At the rev-vdW-DF2 level, W-substituted C54-TiSi₂(131) (one Ti site, 2.8 Å below the Si/Ti-terminated surface) (unit cell with a < b < c) shows a W z-coordinate relative to the top atoms of the clean slab (positive towards vacuum) of -2.86 Å, a displacement Δr of W from its nominal lattice site of 0.04 Å, a nearest W–Si separation of 2.56 Å, a q_Bader(W) of 0.09 e and a maximum host-atom displacement Δr_max of 0.05 Å. According to r²SCAN, v_O-v_O in α-aluminum oxide (most stable configuration of each charge state) (remark: not checked against measurements) has a V_rel (q = 0) of -2.0 Å³, a slope of the defect formation energy versus biaxial strain in the (001) plane (tensile positive) for charge state 0 of 66 meV/%, a lowest slope of formation energy vs. tensile strain among defect orientations, uniaxial stress along [100], charge 0 of 0 meV/% and a strain derivative of the defect formation energy for uniaxial stress along [100] (tensile strain positive), charge state 0, maximum over defect orientations of 42 meV/%.